## hexagonal diamond Si in P63/mmc
r2SCAN meta-GGA results
total energy with respect to the diamond structure: 12.82 meV per atom